orthorhombic aluminum nitride (AlN) [Pbam, no. 55], wavelength: 193, thickness: 2000, diameter: 80, bias: 5, gap: HSE06, bands: semilocal, hole mobility: 30, shift: 0.49 | a photodiode's simulation (drift-diffusion from r2SCAN and HSE06, with an input set by hand) (remark: with an input set by hand) | QE (λ = 193 nm) 100 %